r²SCAN+rVV10 on rescaled r²SCAN geometries gives B trapped at a vacancy of Si in MoSi2 in I4/mmm (B next to 5 Si and 5 Mo) (remark: not checked against measurements) an Eb of interstitial B to the vacancy (no ZPE, Eb > 0 for attraction) of 2.92 eV and a B–vacancy binding energy (relative to interstitial B, positive for attraction, with r2SCAN ZPE correction) of 2.98 eV.
DD-r²SCAN gives Cd on Ga's site in β-Ga2O3 in C2/m (in its lowest form at each charge) (remark: not checked against measurements) a (0/+1) CTL above the VBM of 1.26 eV, a linear pressure coefficient of ε(+1/0) − E_VBM of -4 meV/GPa and a pressure derivative of the (+1/0) level depth below the conduction-band minimum of 49 meV/GPa.
CCSD(T)//ωB97X-D3(BJ) predicts that gaseous dmap (name: 1-dimethylamino-2-propoxyl radical) (remark: not checked against measurements) has an adiabatic ionization potential with rearrangement of the cation of 4.25 eV.
r²SCAN gives Mo segregated to the coincidence interface between W(001) and TiN(001) (substituting on the most open W site, one solute atom per 0.80 nm², matched at 8:9 surface cells, rotated by 45°, TiN strained by -0.2% and -0.2%) (remark: not checked against measurements; an idealized interface, with no sites tried inside the TiN) an E_seg vs. substitutional solute in bulk W (E_seg < 0: segregation favored) of -0.08 eV.
HSE06 on r²SCAN geometries predicts that an O atom (bonded to 3 In and 1 Zn; 2.87 Å from the defect) at interstitial H (charge -1; as a hydroxyl; nearest metals Zn at 2.4 Å, In at 2.6 Å, In at 2.6 Å, In at 2.7 Å and In at 2.9 Å) in amorphous In-Zn oxide (In:Zn = 5:1) (remark: such values missed their lab check; a learned potential made the glass; metals trap two of the electrons, and in HSE06 such forms are almost never as stable as charge +1; includes a lasting rearrangement of the glass) has a nuclear quadrupole coupling constant C_Q of ¹⁷O of -1.44 MHz.
ωB97X-D3(BJ) predicts that the transition state of the gas-phase ligand exchange SiHCl3 + In(CH3)3 → SiHCl2CH3 + In(CH3)2Cl (singlet path) has a modulus of the imaginary frequency ω‡ of 197 cm-1 and a net charge of the first reactant fragment from Hirshfeld population analysis of -0.12 e.
r²SCAN+rVV10 on r²SCAN geometries predicts that one impact of a neutral 50 eV Ar atom on Mo(110)-(2×1)-O, 0.5 ML O in threefold hollow sites (incident at 75° from the normal, on a line that passes 1.74 Å from O 1.1 Å above the top and 1.92 Å from O 1.1 Å above the top, slab at 0 K, at the moment of the greatest force on the projectile) (remark: not checked against measurements; one trajectory, not a mean) has a potential energy change ΔE_pot from the resting slab and far-off projectile of 7.16 eV.
r²SCAN predicts that SiC in P6₃mc (wurtzite structure, in tension along [10-10], other stresses relaxed) (remark: not checked against measurements) has an engineering strain corresponding to the ideal tensile strength of 17.5 %.
r²SCAN gives substitutional Er on the In site in bixbyite In2O3 in No. 206 (C2 site of the In sublattice, net charge +2) an Er off-centering distance d_off of 0.22 Å.
r²SCAN+rVV10 gives WZ Zn₀.₆₇Mg₀.₃₃O(0001) between Ti-terminated TiB₂(0001) plates with no voltage across them (8 cation planes thick, ordered alloy with zigzag chains of the rarer cation, AlB2-type TiB2 strained to fit the film, single domain, at the interface that the polarization points toward) (remark: not checked against measurements; the electrode is strained by up to 7.3%; an interface reacted; the film reconstructed here) a Zn(film)–Ti(electrode) contacts per unit interface area of 14.7 per nm², a shortest contact distance between film Zn and electrode Ti atoms of 3.04 Å and a mean contact distance between the film's zinc and the electrode's titanium atoms of 3.13 Å.
r²SCAN+rVV10 gives an unsupported (100) nanosheet comprising 6 cationic layers of orthorhombic Pca21-ZrO₂ (polar axis c, 1×2 cell, bare, doped with 2 Sc for Zr and 1 O vacancy per 51 Å² cell, dopants in the outermost cation layer) (remark: not checked against measurements; the doped film is only metastable) an average effective coordination number of Sc of 4.1, a mean Sc–ligand bond length of 1.988 Å, a mean Sc Bader charge of 2.04 e, a shortest Sc–Sc distance of 3.73 Å, a minimum Sc–oxygen vacancy separation of 2.43 Å and an average change in host bond vectors far from the dopant sites of 0.01 Å.
ωB97X-D3(BJ) predicts that the initial complex formed between Zr(CH₃O)₂Cl₂ and CH₃OH in the gas phase before protolytic cleavage to Zr(CH₃O)₃Cl and HCl (singlet) has an entropy relative to the separated reactants at 298 K and 1 bar of -151.9 J/(mol K) and a net charge of the first reactant fragment from Hirshfeld population analysis of -0.22 e.
r²SCAN+rVV10 gives layered hexagonal (held flat) GaN with Gd on 33.3% of the cation sites (clamped to the wurtzite phase's (0001) plane at -1% biaxial strain, one quasi-random Ga32Gd16N48 cell) a cell volume divided by the number of cation sites of 27.33 Å³, an axial ratio c/a of 1.649 and an average in-plane stress (positive = tensile, negative = compressive) of -10.6 GPa.
HSE06 on r²SCAN geometries gives a metal with a share of the trapped electrons at an O vacancy (charge 0) in amorphous indium zinc oxide with an atomic In:Zn ratio of 1:1 (remark: such values missed their lab check; a learned potential made the glass; some sites may ionize in a larger cell; some sites include a lasting rearrangement of the glass) a magnitude of the ⁶⁷Zn quadrupole coupling constant C_Q, averaged over 10 sites where the metal is Zn of 27.1 MHz, a minimum magnitude of the ⁶⁷Zn quadrupolar coupling constant C_Q over 10 sites where that atom is Zn of 4.1 MHz, a largest absolute ⁶⁷Zn NQCC (C_Q) of 10 sites with Zn in that position of 56.1 MHz and a SD (1σ) of abs(C_Q) for ⁶⁷Zn over 10 Zn sites of 16.4 MHz.
DD-PBE0 on HSE06 geometries gives the (Ca_Y–Si_Y) defect complex in cubic Y₂O₃ in Ia-3 (charge -1, spin 1/2, on the Y site with 6 O at a mean 2.28 Å and the Y site with 6 O at a mean 2.28 Å, about C1 symmetry, nucleus: Ca with 6 O at 2.27 to 2.71 Å, part of the defect, 6.62 Å from the atom with the most spin) (remark: this charge is never the stable one) a quadrupole coupling constant e²qQ/h of ⁴³Ca of 3.96 MHz and a spin density integrated over the atom's Voronoi cell of 0.000 electrons.
LC-ωPBE-D3(BJ)/SMD//B3LYP-D4 predicts that the aqueous SiF₃-OSiH₃ + H₃PO₄ reaction (Si–O cleavage, SiO₂ cluster model) (no further explicit waters, etchant at 1 mol/L, associative path) (remark: this method missed its lab check; in ωB97M-V/SMD it lies below a neighboring minimum, so is no barrier from that side) has a G(TS2) − G(separated reactants) for H transfer at 25 °C of 40.7 kJ mol⁻¹.
rev-vdW-DF2 on r²SCAN+rVV10 geometries gives the reaction Si-O + H2S → Si-SH + H-O of one molecule with one Si-O bond in fluorine-doped silicate glass (SiOF) with 7 at% F (Si₃₆F₈O₆₈ supercell) (at one 1.59 Å bond picked as typical, with the attacked Si bonded to 1 F and 3 O, and the leaving O to 2 Si at an angle of 153° to the bond) (remark: barely checked against measurements; the glass is a bond-switching model; probably about 0.2 eV too low, to judge by coupled cluster on molecules; the attacked bond doesn't fully break) a TS energy (relative to the isolated molecule and bare glass) of 1.85 eV and a reaction barrier measured from the molecule's most stable state beside the bond of 2.10 eV.
transition-state theory on rev-vdW-DF2//r²SCAN+rVV10 gives the etch step (*NH)(*O)SiF2 + HF(g) → (*NH)SiF3 + *OH (HF breaking the Si-O back bond, with a neighbouring group of the surface as the proton's relay; once the site has reacted with 1 HF) on amorphous Si₂N₂O with surface concentrations [NH₂] = 1.7 nm⁻², [OH] = 3.4 nm⁻² and [NH] = 3.4 nm⁻² (at the Si that starts bonded to F at 1.58, F at 1.60, O at 1.62 and N at 1.68 Å, whose 1.62 Å bond breaks, 1.18 nm² cell) (remark: r2SCAN+rVV10 missed its lab check on barriers; a higher saddle may lie on the way; its edge-sharing tetrahedra may be unusually reactive; one patch of a glass that a learned potential made; one site of one small amorphous model; the surface is metastable, as it has a lower form) a log10 of the reaction rate per free site in s⁻¹ from the gas phase at 1 Torr and 250 °C of 0.4, a log10 of the reaction rate per free site in s⁻¹ from the gas phase at 1 Torr and 600 °C of 0.9, a log10 of the rate constant in s⁻¹ for reaction from the adsorbed state at 25 °C of -6.6, a log10 of the rate constant in s⁻¹ for reaction from the adsorbed state at 250 °C of 1.4 and a log10 of the rate constant in s⁻¹ for reaction from the adsorbed state at 600 °C of 5.7.
RPBE//r²SCAN+rVV10 predicts that the etch step *Zr + *OH + HF(g) + NH3(g) → *Zr-F + H2O(g) + NH3(g) (HF turning OH into H2O, with NH3 as the proton's relay) on hydroxylated monoclinic ZrO₂(-111) carrying 2.3 on-top (terminal) OH, 2.3 bridging OH and 2.3 H₂O per square nanometre (1.33 nm² cell) (remark: not checked against measurements; a higher saddle may lie on the way; the product is barely a minimum; the saddle covers only a later part of the step; the saddle covers only part of the step) has an energy barrier for the back reaction from the adsorbed product complex of 0.05 eV.
DD-PBE0 on HSE06 geometries gives the (Ba_Hf–Ba_Hf) defect complex in monoclinic HfO₂ in P2₁/c (charge -1, spin 1/2, about C1 symmetry, nucleus: Ba with 9 O at 2.35 to 3.32 Å, part of the defect, 2.57 Å from the atom with the most spin) (remark: this charge is never the stable one; the isotropic part lacks core polarization) an isotropic ¹³⁷Ba hyperfine coupling a of -9.20 MHz and an anisotropic ¹³⁷Ba hyperfine parameter b (A∥ = a + 2b) of 0.19 MHz.
r²SCAN predicts that cubic SrTiO₃ (Pm-3m) with H/(H+O) = 4.17% (2.1×10²¹ cm⁻³) (periodic array of neutral dopants, at the undoped r2SCAN lattice, no spin-orbit coupling) (remark: not checked against measurements) has a change in VBM energy due to doping, with the host atom cores as reference of -0.099 eV, a band-unfolding weight of the VBM state of 79 %, a H contribution to the valence band maximum of 0.0 %, a CBM energy of the doped crystal relative to the pristine CBM, after alignment at the host cores of 0.162 eV, a band-unfolding weight of the CBM state of 99 % and a H share of the CB edge of 0.0 %.
rev-vdW-DF2 on r²SCAN+rVV10 geometries gives the reaction Se-Se + H2 → Se-H + H-Se of one molecule with one Se-Se bond in As₂Se₃ (amorphous) (at one 2.37 Å bond picked as typical, with the attacked Se bonded to 1 Se and 1 As, and the leaving Se to 1 Se and 1 As at an angle of 101° to the bond) (remark: not checked against measurements; a learned potential made the glass) an E(pre-reaction complex) − E(empty glass) − E(free molecule) of 0.05 eV.
r²SCAN+rVV10 gives a single Zn atom adsorbed on Ru(0001) with a monolayer of H in the fcc hollow sites (unreacted with the surface) (remark: this method missed its lab check) an energy released on adsorbing a free atom from vacuum (positive if exothermic) of 0.70 eV.
TASK on r²SCAN geometries predicts that InGaZnO4 (R3m) with Ta on 11.1% of the Ga sites (1.4×10²¹ cm⁻³) (crystal with Ga and Zn in separate layers, periodic array of neutral dopants, at the undoped r2SCAN lattice, site symmetry m, no spin-orbit coupling) (remark: not checked against measurements; another form is close in energy, and other methods may prefer it) has a Fermi energy measured from the bottom of the conduction band for rigid filling of the undoped host bands with as many electrons of 1.793 eV and a g(EF) of the undoped host in the rigid-band model at equal electron concentration of 3.1e+21 per eV per cm³.
r²SCAN gives an O atom (bonded to 1 In and 2 Ga; to 2 In and 2 Ga without the defect; 2.33 Å from the defect) at an O vacancy holding one H (charge -1; as H on metal; the missing O was bonded to 2 In and 2 Ga; nearest metals Ga at 1.8 Å, In at 2.4 Å, Ga at 2.5 Å, In at 3.1 Å and In at 3.3 Å) in amorphous indium gallium zinc oxide with an atomic ratio of In:Ga:Zn = 2:3:1 (remark: not checked against measurements; a learned potential made the glass; it may ionize in a larger cell; metals trap two of the electrons, and in HSE06 such forms are almost never as stable as charge +1; without the cell's charged background, about 0.2 eV higher per unit of positive charge; with the core hole its sign may differ) an initial-state chemical shift of the O 1s binding energy from its mean in the defect-free film of 0.50 eV and a ΔEB(O 1s, initial state) with respect to the same site in the defect-free cell of 0.04 eV.
r²SCAN with half a core hole gives an O atom (neighbours Ga at 1.82 Å (which has 4 O), Ga at 1.90 Å (4 O), Zn at 2.03 Å (4 O)) in amorphous gallium zinc oxide with an atomic Ga:Zn ratio of 5:1 (defect-free, quenched sample 4, 1 eV broadening, energy scale calibrated to ZnO's measured peak) (remark: such values missed their lab check; a learned potential made the glass) an O K-edge onset energy (σ = 0.25 Mb) of 532.66 eV, a normalized first moment of the O K-edge XAS spectrum over 528–548 eV of 539.16 eV, a 1st peak energy in O K-XANES (of 3 peaks) of 536.2 eV, an energy of the 2nd of 3 maxima in the oxygen K-edge X-ray absorption spectrum of 539.0 eV and a hν at O K-edge XAS peak 3 of 3 of 546.6 eV.
HSE06 gives the (C_Ge–N_Ge) defect complex in Ge (at the measured lattice, charge -2, spin 1/2, about C1 symmetry, nucleus: Ge with 4 Ge at 2.45 to 2.48 Å, 4.32 Å from the atom with the most spin) (remark: probably depends on the cell's size; the isotropic part lacks core polarization) a ⁷³Ge isotropic HF parameter a of -8.29 MHz and a ⁷³Ge axial hyperfine parameter b (defined by A∥ = a + 2b) of -2.21 MHz.
r²SCAN on HSE06 geometries predicts that the (Cd_Ga–O_P) defect complex in GaP (charge -1, spin 1/2, about C3v symmetry, nucleus: Ga with 1 O at 2.05 Å and 3 P at 2.38 to 2.40 Å, with the most spin, mean of 3 alike) (remark: this charge is never the stable one; probably depends on the cell's size; the isotropic part lacks core polarization; in a test radical the isotropic part was over 25% off the all-electron value) has an isotropic hyperfine parameter a(⁶⁹Ga) of 663 MHz and a ⁶⁹Ga anisotropic hyperfine parameter b (A∥ = a + 2b) of 16.6 MHz.
PBEsol on HSE06 geometries predicts that the (C_Si–Liᵢ) defect complex in α-quartz SiO₂ in P3₂21 (charge 0, spin 1/2, about C1 symmetry, nucleus: O with 1 C at 1.40 Å, 1 Si at 1.66 Å and 1 Li at 1.98 Å, 1.4 Å from the atom with the most spin) has a ¹⁷O A_iso of -19.7 MHz, an A_dip(¹⁷O) (A∥ = A_iso + 2A_dip) of -13.2 MHz, a ¹⁷O quadrupolar coupling constant CQ of -8.65 MHz and a spin density integrated over the atom's Voronoi cell of 0.072 electrons.
r²SCAN molecular dynamics predicts that the Al PKA in Al₂O₃ (corundum structure, bonded to 6 O, 190-atom cell at 0 K, kicked along [0.22 -0.47 0.25 1], 41° from pointing at a bonded neighbour, on a line that passes 0.7 Å from the Al atom 2.6 Å ahead) has a maximum kinetic energy of any atom other than the PKA at a recoil energy of 4.8 eV of 0.7 eV, a maximum kinetic energy of any atom other than the PKA at a recoil energy of 8.29 eV of 1.6 eV, a maximum kinetic energy of any atom other than the PKA at a recoil energy of 14.3 eV of 3.8 eV, a maximum kinetic energy of any atom other than the PKA at a recoil energy of 17.2 eV of 5.0 eV, a maximum kinetic energy of any atom other than the PKA at a recoil energy of 20.6 eV of 6.7 eV and a maximum kinetic energy of any atom other than the PKA at a recoil energy of 24.8 eV of 9.1 eV.
binary-encounter-Bethe (BEB) theory on G0W0 levels//ωB97X-D3(BJ) gives gaseous SnH3(NH2) (name: amidotrihydridotin) (remark: not checked against measurements) a Maxwellian-averaged ionization rate coefficient at an electron temperature of 2 eV of 2.3e-16 m³/s, a Maxwellian-averaged ionization rate coefficient at an electron temperature of 3 eV of 2e-15 m³/s, a Maxwellian-averaged ionization rate coefficient at an electron temperature of 5 eV of 1.3e-14 m³/s and a Maxwellian-averaged ionization rate coefficient at an electron temperature of 10 eV of 6.3e-14 m³/s.
ωB97X-D3(BJ) gives the transition state of the gas-phase reaction Hf(MeCp)2(CH3)2 + SiH(NH2)3 → HfH(MeCp)(CH3)2 + Si(NH2)3(cyclo[C(CH3)CHCHCHCH]) (singlet path; second reactant: a molecular model of a hydride on nitride; surface modeled: silicon nitride) (remark: another of the model's groups binds in the highest saddle, which may lie too low) a modulus of the imaginary frequency ω‡ of 119 cm-1, a bond length d_Hf–Si of the additional bond between the two reacting species of 2.97 Å, a Mayer bond order for the additional inter-reactant Hf-Si bond of 0.30, a bond length d_Hf–N of the additional bond between the two reacting species of 2.30 Å, a Mayer bond order for the additional inter-reactant Hf-N bond of 0.51 and a net charge of the first reactant fragment from Hirshfeld population analysis of -0.03 e.